Computed values

formula & space group & system & functional & remark & result \\
\hline
BAs & No. 216 & Al_B at the (111) CTB, rotational twin, 0 charge state, energy at its bulk site set to zero & PBEsol on rescaled r²SCAN geometries (VASP) & not checked against measurements & site energy (1.1 Å from the fault's middle towards the anion face, in hexagonal stacking) -0.074 eV; site energy (1.7 Å from the fault's middle towards the cation face, in cubic stacking) -0.075 eV \\
AlP & No. 216 & Ge substituting for Al at an intrinsic stacking fault (ISF) on (111), charge q = +1, vs. the same site in the bulk on the polar fault's lower-energy side & HSE06 on r²SCAN geometries (VASP) & not checked against measurements; uncertain by about 0.005 eV from the potential step across the fault & site energy (0.4 Å from the fault's middle towards the cation face, in hexagonal stacking) 0.055 eV; site energy (2.8 Å from the fault's middle towards the anion face, in hexagonal stacking) 0.074 eV; site energy (3.6 Å from the fault's middle towards the cation face, in cubic stacking) 0.018 eV \\
GaP & No. 216 & substitutional Sc on the Ga sublattice at an anti-phase boundary on (110), after in-plane sliding from the ideal configuration, defect charge 0, with respect to the same defect in the bulk & HSE06 on r²SCAN geometries (VASP) & not checked against measurements; the reference site may not be converged & site energy (0.9 Å from the fault's middle, beside 3 P and 1 Ga) 0.793 eV; site energy (2.9 Å from the fault's middle, beside 4 P) -0.165 eV \\
Au & No. 225 & Sb_Au at the (111) CTB, referenced to the corresponding site in the bulk crystal & RPBE on rescaled r²SCAN geometries (VASP) & not checked against measurements & site energy (0.0 Å from the fault's middle, in hexagonal stacking) -0.043 eV; site energy (2.4 Å from the fault's middle, in cubic stacking) -0.032 eV \\
Ge & No. 227 & Hf substituting for Ge at an intrinsic stacking fault (ISF) on (111), 0 charge state, referenced to the corresponding site in the bulk & PBEsol on rescaled r²SCAN geometries (VASP) & not checked against measurements & site energy (0.4 Å from the fault's middle, in hexagonal stacking) -0.240 eV; site energy (2.9 Å from the fault's middle, in hexagonal stacking) -0.177 eV \\
Al & No. 225 & Ga_Al at the (111) CTB, referenced to the corresponding site in the bulk crystal & PBEsol on rescaled r²SCAN geometries (VASP) & not checked against measurements & site energy (0.0 Å from the fault's middle, in hexagonal stacking) -0.029 eV; site energy (2.3 Å from the fault's middle, in cubic stacking) -0.001 eV \\
SiC & No. 186 & nitrogen substituting for carbon at a double Shockley-type stacking fault on (0001), (6,2) in Zhdanov notation,, polytype 4H, Zhdanov indices listed towards the silicon face, defect charge +1, with respect to its bulk h site on whichever side of the polar fault is lower in energy & HSE06 on r²SCAN geometries (VASP) & not checked against measurements; uncertain by about 0.01 eV from the potential step across the fault & site energy (0.9 Å from the fault's middle towards the cation face, in cubic stacking) 0.157 eV; site energy (1.6 Å from the fault's middle towards the anion face, in cubic stacking) 0.092 eV; site energy (4.1 Å from the fault's middle towards the anion face, in cubic stacking) 0.034 eV \\
InSb & No. 216 & Se substituting for Sb at an intrinsic stacking fault (ISF) on (111), charge q = +1, vs. the same site in the bulk on the polar fault's lower-energy side & HSE06 on r²SCAN geometries (VASP) & not checked against measurements; uncertain by about 0.005 eV from the potential step across the fault & site energy (0.5 Å from the fault's middle towards the anion face, in hexagonal stacking) -0.016 eV; site energy (3.3 Å from the fault's middle towards the cation face, in hexagonal stacking) -0.008 eV \\
GaAs & No. 216 & Ca substituting for Ga at an extrinsic stacking fault (ESF) on (111), charge q = -1, vs. the same site in the bulk on the polar fault's lower-energy side & PBEsol on rescaled r²SCAN geometries (VASP) & not checked against measurements; uncertain by about 0.005 eV from the potential step across the fault & site energy (1.2 Å from the fault's middle towards the anion face, in cubic stacking) -0.094 eV; site energy (2.0 Å from the fault's middle towards the cation face, in hexagonal stacking) -0.065 eV; site energy (5.3 Å from the fault's middle towards the cation face, in cubic stacking) -0.097 eV \\
AlSb & F-43m & Sb vacancy at the intrinsic stacking fault on (111), charge +1, relative to its site in the bulk on the polar fault's lower-energy side & HSE06 on r²SCAN geometries (VASP) & not checked against measurements; the reference site may not be converged; a lower structure may be missing; uncertain by about 0.005 eV from the potential step across the fault & site energy (0.5 Å from the fault's middle towards the anion face, in hexagonal stacking) -0.086 eV; site energy (3.1 Å from the fault's middle towards the cation face, in hexagonal stacking) -0.163 eV \\
Rh & Fm-3m & solute Ni on the (111) surface, unreconstructed, with the B step (close-packed, with a triangular microfacet), on the vicinal (332) surface with terraces 12.3 Å wide, one Ni per 8.0 Å of step, relative to Ni in place of a top-layer Rh atom in the terrace's middle & RPBE on rescaled PBEsol geometries & not checked against measurements & site energy (in place of a step-edge Rh atom) -0.11 eV; site energy (in place of a top-layer Rh atom at the step's foot) 0.12 eV; site energy (attached to the step as an adatom, with the extra Rh atom at the bulk's energy) 0.22 eV; site energy (as an adatom on the terrace, with the extra Rh atom at the bulk's energy) 0.86 eV \\
Si & No. 227 & Te substituting for Si at an extrinsic stacking fault (ESF) on (111), 0 charge state, referenced to the corresponding site in the bulk & PBEsol on rescaled r²SCAN geometries (VASP) & not checked against measurements & site energy (1.2 Å from the fault's middle, in cubic stacking) -0.026 eV; site energy (2.0 Å from the fault's middle, in hexagonal stacking) 0.050 eV; site energy (5.1 Å from the fault's middle, in cubic stacking) -0.070 eV \\
InAs & No. 216 & Sn substituting for As at an intrinsic stacking fault (ISF) on (111), charge q = -1, vs. the same site in the bulk on the polar fault's lower-energy side & HSE06 on r²SCAN geometries (VASP) & not checked against measurements; uncertain by about 0.005 eV from the potential step across the fault & site energy (0.4 Å from the fault's middle towards the anion face, in hexagonal stacking) 0.019 eV; site energy (3.1 Å from the fault's middle towards the cation face, in hexagonal stacking) 0.029 eV; site energy (4.0 Å from the fault's middle towards the anion face, in cubic stacking) 0.005 eV \\
Ru & No. 194 & solute element Cu at the (0001)-oriented free surface, (01-19) vicinal surface, no reconstruction, A/B step alternation, avg. terrace width 10.5 Å, B step (close-packed edge, triangular microfacet), 1 Cu per 8.1 Å of step length, E = 0 for Cu on a top-layer Ru site at mid-terrace & RPBE on rescaled PBEsol geometries & not checked against measurements & site energy (in place of a step-edge Ru atom) -0.17 eV; site energy (in place of a top-layer Ru atom at the step's foot) 0.63 eV; site energy (attached to the step as an adatom, with the extra Ru atom at the bulk's energy) -0.05 eV; site energy (as an adatom on the terrace, with the extra Ru atom at the bulk's energy) 0.43 eV \\
Ni & No. 225 & solute element Cd at the (100)-oriented free surface, surface: vicinal (9 -1 1) (no reconstruction), step-edge direction: [011], terrace width: 11.0 Å, coverage: 1 Cd per 7.3 Å of step, reference: Cd substituted for top-layer Ni at mid-terrace & DFT-PBEsol & not checked against measurements & site energy (in place of a step-edge Ni atom) -0.08 eV; site energy (in place of a top-layer Ni atom at the step's foot) 0.67 eV; site energy (attached to the step as an adatom, with the extra Ni atom at the bulk's energy) -0.10 eV; site energy (as an adatom on the terrace, with the extra Ni atom at the bulk's energy) 0.29 eV \\
BP & No. 216 & Si_B at the (111) CTB, polar rotation twin boundary, defect charge +1, with respect to the same defect in the bulk on the lower-energy side & PBEsol on rescaled r²SCAN geometries (VASP) & not checked against measurements; uncertain by about 0.005 eV from the potential step across the fault & site energy (1.0 Å from the fault's middle towards the anion face, in hexagonal stacking) -0.047 eV; site energy (1.6 Å from the fault's middle towards the cation face, in cubic stacking) 0.007 eV \\
Al3Sc & No. 221 & Mg_Sc at the (111) CTB, mirror-type twin boundary, with respect to the same species on its bulk site & PBEsol on rescaled r²SCAN geometries (VASP) & not checked against measurements & site energy (0.0 Å from the fault's middle, beside 12 Al) -0.105 eV; site energy (2.3 Å from the fault's middle, beside 12 Al) -0.112 eV \\
InP & F-43m & Sn on In's site at the coherent twin boundary on (111), a rotation twin, charge +1, relative to its site in the bulk on the polar fault's lower-energy side & r²SCAN (VASP) & not checked against measurements; uncertain by about 0.005 eV from the potential step across the fault & site energy (1.3 Å from the fault's middle towards the anion face, in hexagonal stacking) 0.016 eV; site energy (2.1 Å from the fault's middle towards the cation face, in cubic stacking) -0.001 eV; site energy (4.7 Å from the fault's middle towards the anion face, in cubic stacking) 0.016 eV; site energy (5.6 Å from the fault's middle towards the cation face, in cubic stacking) -0.001 eV \\
Ag & No. 225 & Sb_Ag at the (111) CTB, referenced to the corresponding site in the bulk crystal & RPBE on rescaled r²SCAN geometries (VASP) & not checked against measurements & site energy (0.0 Å from the fault's middle, in hexagonal stacking) -0.018 eV; site energy (2.4 Å from the fault's middle, in cubic stacking) -0.010 eV \\